polar orthorhombic (Pca21) Hf₀.₅Zr₀.₅O₂ with N on 3.12% of the anion sites and compensating vacancies on 1.56% of the O sites, 0% biaxial strain relative to the polar phase's (001) plane, lowest-energy orientation for this phase, one Hf₁₆Zr₁₆O₆₁N₂ SQS cell by r2SCAN+rVV10 → volume per cation site 33.61 Å³, mean in-plane stress (positive if tensile) 0.0 GPa
GaN:Zn,W (6.25 and 2.08 cat%, respectively), layered hexagonal structure with the layers fixed flat, relaxed lattice parameters and positions (zero stress), one Ga₄₄Zn₃WN₄₈ SQS, no configurational averaging by r2SCAN+rVV10 → volume per cation site 22.35 Å³, c/a ratio 1.426
AlN:B,Gd (8.33 and 8.33 cat%, respectively), layered hexagonal structure with the layers fixed flat, relaxed lattice parameters and positions (zero stress), one Al₄₀B₄Gd₄N₄₈ SQS, no configurational averaging by r2SCAN+rVV10 → volume per cation site 20.50 Å³, c/a ratio 1.303
orthorhombic Pca2₁ Hf₀.₅Zr₀.₅O₂, -1% biaxial strain relative to the polar phase's (101) plane, lowest-energy orientation for this phase, one Hf₁₆Zr₁₆O₆₄ SQS cell by r2SCAN+rVV10 → volume per cation site 33.11 Å³, mean in-plane stress (positive if tensile) -4.1 GPa
orthorhombic Pca2₁ ZrO₂, (101) epitaxial film, +2% biaxial strain, polarization reversal of 32 formula units along the lowest path found without constraints by r2SCAN+rVV10 → volume per cation site (at the transition state) 34.45 Å³, calculated band gap (at the transition state) 4.5 eV
polar Pca2₁ Hf₀.₂₅Zr₀.₇₅O₂ containing Sr on 6.25% of cation sites together with compensating O-site vacancies on 3.12% of O sites, zero pressure, single Zr₂₃Hf₇Sr₂O₆₂ SQS realization, uniform (no nucleation or domain walls) switching via Pbcm with through-plane O displacement past the cations by r2SCAN+rVV10 → volume per cation site (at the transition state) 33.65 Å³, calculated band gap (at the transition state) 3.8 eV
Al,H-codoped polar orthorhombic HfO₂ (Pca2₁) with Al on 6.25% of cation sites and H on 3.12% of anion sites, relaxed lattice parameters and positions (zero stress), one Hf₃₀Al₂O₆₂H₂ SQS, no configurational averaging by r2SCAN+rVV10 → volume per cation site 32.67 Å³, mean polar displacement of the anions from their fluorite sites 0.259 Å
lithium- and silicon-codoped wurtzite AlN, with 8.33% and 16.7% of cation sites occupied, respectively, stress-free, one Al₃₆Si₈Li₄N₄₈ SQS, homogeneous ferroelectric reversal along the path through the layered-hexagonal nonpolar reference by r2SCAN+rVV10 → volume per cation site (at the transition state) 19.07 Å³, c/a ratio (at the transition state) 1.264, calculated band gap (at the transition state) 3.0 eV
strontium- and titanium-codoped wurtzite GaN, with 4.17% and 4.17% of cation sites occupied, respectively, stress-free, one Ga₄₄Sr₂Ti₂N₄₈ SQS, homogeneous ferroelectric reversal along the path through the layered-hexagonal nonpolar reference by r2SCAN+rVV10 → volume per cation site (at the transition state) 22.81 Å³, c/a ratio (at the transition state) 1.404, calculated band gap (at the transition state) 1.8 eV
ZrO₂ + 12.5 at.% Al (cation basis), orthorhombic Pbca, antipolar, with 3.12% of O sites empty to balance the dopant charge, -2% biaxial strain relative to the polar phase's (001) plane, lowest-energy orientation for this phase, one Zr₂₈Al₄O₆₂ SQS cell by r2SCAN+rVV10 → volume per cation site 32.87 Å³, mean in-plane stress (positive if tensile) -0.5 GPa
polar orthorhombic (Pca21) HfO2 with Gd on 6.25% of the cation sites and F on 3.12% of the anion sites, stress-free, one quasi-random Hf30Gd2O62F2 cell, uniform polarization reversal through the tetragonal structure by r2SCAN+rVV10 (remark: the tetragonal structure is distorted; 4f levels left out) → volume per cation site (at the transition state) 33.75 Å³, calculated band gap (at the transition state) 5.2 eV
Hf₀.₇₅Zr₀.₂₅O₂ in the orthorhombic Pbcn structure with 3.12% Ti substitution on the cation sublattice, relaxed lattice parameters and positions (zero stress), one Hf₂₃Zr₈TiO₆₄ SQS, no configurational averaging by r2SCAN+rVV10 → volume per cation site 36.37 Å³
polar orthorhombic (Pca21) ZrO₂ with Y on 6.25% of the cation sites and Mo on 3.12% of the cation sites, zero stress, single Zr₂₉Y₂MoO₆₄ SQS, lowest-energy unconstrained switching path found, 32 f.u. reversed by r2SCAN+rVV10 → volume per cation site (at the transition state) 34.36 Å³, calculated band gap (at the transition state) 2.6 eV
ferroelectric HfO₂ (space group Pca2_1) with lanthanum on 12.5% of the cation sites filling contiguous a-normal cation layers in succession and compensated by vacancies on 3.12% of the oxygen sites, unstrained Hf₂₈La₄O₆₂ supercell by r2SCAN+rVV10 → volume per cation site 34.51 Å³, mean polar displacement of the anions from their fluorite sites 0.236 Å
hexagonal wurtzite Al₀.₇₅Sc₀.₂₅N with a cation-site Be fraction of 8.33% and an anion-site O fraction of 8.33%, zero stress, single Al₃₂Sc₁₂Be₄N₄₄O₄ SQS, lowest-energy unconstrained switching path found, 48 f.u. reversed by r2SCAN+rVV10 → volume per cation site (at the transition state) 22.30 Å³, c/a ratio (at the transition state) 1.509, calculated band gap (at the transition state) 3.3 eV
(La, Mo)-codoped t-Hf₀.₅Zr₀.₅O₂ (P42/nmc) with dopants on 12.5% and 6.25% of cation sites, respectively, relaxed lattice parameters and positions (zero stress), one Hf₁₃Zr₁₃La₄Mo₂O₆₄ SQS, no configurational averaging by r2SCAN+rVV10 (remark: the tetragonal cell is distorted, and is tetragonal only on average) → volume per cation site 35.22 Å³
ferroelectric orthorhombic Hf₀.₅Zr₀.₅O₂ (space group Pca21) with 1.56% of the anion sites occupied by N and 1.56% by F, zero stress, single Hf₁₆Zr₁₆O₆₂NF SQS, lowest-energy unconstrained switching path found, 32 f.u. reversed by r2SCAN+rVV10 → volume per cation site (at the transition state) 33.31 Å³, calculated band gap (at the transition state) 4.2 eV
(Ba, W)-codoped t-Hf₀.₅Zr₀.₅O₂ (P42/nmc) with dopants on 6.25% and 6.25% of cation sites, respectively, relaxed lattice parameters and positions (zero stress), one Hf₁₄Zr₁₄Ba₂W₂O₆₄ SQS, no configurational averaging by r2SCAN+rVV10 (remark: the tetragonal cell is distorted, and is tetragonal only on average) → volume per cation site 34.51 Å³
polar Pca2₁ Hf₀.₅Zr₀.₅O₂ containing Sr on 3.12% of cation sites together with compensating O-site vacancies on 1.56% of O sites, (001) film, -1% biaxial strain, Zr₁₆Hf₁₅SrO₆₃ SQS cell, homogeneous polarization switching via the tetragonal phase by r2SCAN+rVV10 → volume per cation site (at the transition state) 33.34 Å³, calculated band gap (at the transition state) 4.3 eV
polar orthorhombic (Pca21) HfO₂ with Y on 6.25% of the cation sites and Ta on 6.25% of the cation sites, (001)-oriented film at -2% biaxial strain, single Hf₂₈Y₂Ta₂O₆₄ special quasirandom structure, lowest unconstrained polarization-switching path found for 32 formula units by r2SCAN+rVV10 → volume per cation site (at the transition state) 32.52 Å³, calculated band gap (at the transition state) 4.2 eV
Zn/Sn co-doped rocksalt GaN with 4.17% Zn and 4.17% Sn on the cation sites, relaxed lattice parameters and positions (zero stress), one Ga₄₄Zn₂Sn₂N₄₈ SQS, no configurational averaging by r2SCAN+rVV10 → volume per cation site 18.96 Å³
calcium- and hafnium-codoped wurtzite AlN, with 8.33% and 8.33% of cation sites occupied, respectively, (0001)-oriented film at +2% biaxial strain, single Al₄₀Ca₄Hf₄N₄₈ special quasirandom structure, lowest unconstrained polarization-switching path found for 48 formula units by r2SCAN+rVV10 → volume per cation site (at the transition state) 23.03 Å³, c/a ratio (at the transition state) 1.525, calculated band gap (at the transition state) 3.0 eV
cubic (B1) ZnO with 4.17% Li on the cation sublattice and 2.08% compensating vacancies on the O sublattice, relaxed lattice parameters and positions (zero stress), one Zn₄₆Li₂O₄₇ SQS, no configurational averaging by r2SCAN+rVV10 → volume per cation site 19.17 Å³
polar orthorhombic (Pca21) HfO₂ with Y on 6.25% of the cation sites and Nb on 6.25% of the cation sites, film orientation (001), biaxial strain -2%, one Hf₂₈Y₂Nb₂O₆₄ SQS, switching path: uniform, via Pbcm, oxygen through the cation planes by r2SCAN+rVV10 → volume per cation site (at the transition state) 32.20 Å³, calculated band gap (at the transition state) 3.6 eV
polar orthorhombic (Pca21) ZrO2 with Sc on 12.5% of the cation sites and W on 6.25% of the cation sites, stress-free, one quasi-random Zr26Sc4W2O64 cell, uniform polarization reversal with oxygen crossing the cation planes, through Pbcm by r2SCAN+rVV10 → volume per cation site (at the transition state) 32.74 Å³, calculated band gap (at the transition state) 2.5 eV
(Al, P)-codoped t-HfO₂ (P42/nmc) with dopants on 3.12% and 3.12% of cation sites, respectively, relaxed lattice parameters and positions (zero stress), one Hf₃₀AlPO₆₄ SQS, no configurational averaging by r2SCAN+rVV10 (remark: the tetragonal cell is distorted, and is tetragonal only on average) → volume per cation site 32.88 Å³
polar orthorhombic (Pca21) ZrO2 with Ti on 12.5% of the cation sites, clamped to the polar phase's (001) plane at 0% biaxial strain, in its own lowest orientation, one quasi-random Zr28Ti4O64 cell by r2SCAN+rVV10 → volume per cation site 33.36 Å³, mean in-plane stress (positive if tensile) -0.2 GPa